First-principles data

1. cubic scandium oxide, Pdᵢ migration, path: the lowest for long-range travel, charge 0: HSE06 (remark: not checked against measurements) migration barrier 0.80 eV